Computed values

Q: What does SCAN give for a selenium substitutional on arsenic in LaAsTe [Pnma] (with 25% selenium)?
A: The calculated ε(lowest unoccupied) − ε(highest occupied) is 0.000 eV.

Task: estimate the GGA-PBE result for a copper substitutional on zinc in ordered Mg0.6Zn0.4O [C2/m] (on 1 of 6 sublattice sites).
Answer: calculated ε(lowest unoccupied) − ε(highest occupied) 1.085 eV